DFT results

We ran r²SCAN on Ca2Pt7AlAs3 in I-4m2 and found that its reflectance at a wavelength of 450 nm is 48 %, its reflectance at a wavelength of 550 nm is 55 %, its reflectance at a wavelength of 633 nm is 58 % and its reflectance at a wavelength of 650 nm is 58 %.
We ran r2SCAN+rVV10 on HgBeTe2 in Cm and found that its nearest-neighbour Be–Te distance is 2.42 Å and its nearest-neighbour Hg–Te distance is 2.80 Å.
When thallium cadmium chloride in Pnma is calculated with r2SCAN+rVV10, the second-order elastic constant C11 is 35.8 GPa, the second-order elastic constant C12 is 24.0 GPa, the second-order elastic constant C13 is 23.5 GPa, the second-order elastic constant C22 is 50.4 GPa, the second-order elastic constant C23 is 22.5 GPa and the second-order elastic constant C33 is 44.9 GPa.
We ran r²SCAN on Pt6Cu5Si in Cmmm and found that its Si-site Vzz is 1.21 ×10²¹ V/m² and its Si-site field-gradient asymmetry parameter is 0.70.
When CuAl6Si2 in P-62m is calculated with r²SCAN, the reflectance at a wavelength of 450 nm is 77 %, the reflectance at a wavelength of 550 nm is 71 %, the reflectance at a wavelength of 633 nm is 72 % and the reflectance at a wavelength of 650 nm is 72 %.
We ran r2SCAN+rVV10 on CsRb2TlBi2 in Ibam and found that its ⟨V_Bader⟩(Cs) is 44.7 Å³, its ⟨V_Bader⟩(Rb) is 34.8 Å³, its ⟨V_Bader⟩(Tl) is 31.4 Å³ and its ⟨V_Bader⟩(Bi) is 64.1 Å³.
We ran r²SCAN on Ba2SrGa2 in P-3m1 and found that its density of electronic states at εF is 0.27 per eV per atom.
When YbNb(PO4)2 in C2/m is calculated with r²SCAN, the net spin moment is 0.08 μB per atom.
When Ca3GaP3 in Pnma is calculated with r²SCAN, the effective mass of electrons is 0.35 m₀.
When Pd4AuGa in Cmmm is calculated with r²SCAN, the ρ × λ (worst axis) is 22.0 ×10⁻¹⁶ Ω m².
We ran r2SCAN+rVV10 on Sr2GaSbTe5 in Cmc21 and found that its bulk modulus B0 is 37 GPa.
We ran r²SCAN on cubic perovskite potassium zinc fluoride and found that its K-site Vzz is 0.00 ×10²¹ V/m², its Zn-site Vzz is 0.00 ×10²¹ V/m², its F-site Vzz is 9.29 ×10²¹ V/m² and its F-site field-gradient asymmetry parameter is 0.00.
When SrCa7Mn6Ti2O23 in P1 is calculated with r2SCAN+U, the E_form is -2.77 eV/atom.
When YZr2Ti2 in P4/mbm is calculated with r²SCAN, the ρ × λ (worst axis) is 42.8 ×10⁻¹⁶ Ω m².
When Cs3YF7 in Cm is calculated with r²SCAN, the net spin moment is 0.09 μB per atom.
When silica in Cc is calculated with r²SCAN, the ΔE(VB1–VB2) is 0.04 eV.